{"formula": "AuCuSnBi", "sg": "P3m1", "case": "+2% biaxial strain in the (11-20) plane", "xc": "PW91", "calculated band gap [eV]": 0.00}
{"formula": "K3NbO9Ta2", "sg": "P4/mmm", "case": "+2% biaxial strain parallel to (110)", "xc": "HSE06@PBE", "calculated band gap [eV]": 3.41}